First-principles data

ScRh2PtB (P4/mmm, no. 123)
functional: r²SCAN+SOC
calculated VBM–CBM gap: 0.00 eV

HgMg3Te2Se2 (Amm2, no. 38)
functional: PBEsol
calculated VBM–CBM gap: 0.82 eV

Ca2Co3Au (R-3m, no. 166)
functional: WC
calculated VBM–CBM gap: 0.00 eV

RhAg (P-3m1)
functional: rSCAN
calculated VBM–CBM gap: 0.00 eV

Ba2HoSbO6 (Fm-3m), -3% biaxial strain in the (001) plane
functional: HSE06
remark: not the ground state
calculated VBM–CBM gap: 5.68 eV

downeyite (SeO2)
functional: HSE06+D3(BJ)
calculated VBM–CBM gap: 5.19 eV

Ti (P6/mmm), +0.75% uniaxial strain along [0001]
functional: r2SCAN
calculated VBM–CBM gap: 0.00 eV
measured: unstrained Ti (P63/mmc): band gap 0 eV (a metal, no gap)

Cu2InBTe2Se2 (P1)
functional: HSEsol
calculated VBM–CBM gap: 1.61 eV

2H-CuAlO2 (P63/mmc), at 4 GPa
functional: DD-RSH-CAM
calculated VBM–CBM gap: 4.34 eV

Zr6SnSi (Pm-3, no. 200)
functional: PBEsol
calculated VBM–CBM gap: 0.00 eV

CdPdAu6 (I4/mmm, no. 139), at p = 2 GPa
functional: HSE06
calculated VBM–CBM gap: 0.00 eV

palmierite-type Ba3Nb2O8 (R-3m, no. 166)
functional: HSE06
calculated VBM–CBM gap: 6.14 eV